Calculated properties

hybrid DFT (HSE06) predicts that an O vacancy near the interface of SiO2 on Si(001) (0.2 Å into the Si from interface 2, at a site bonded to 2 Si) (remark: one site in one model; this method missed its lab check) has an effective U for charge state +1 of -0.96 eV.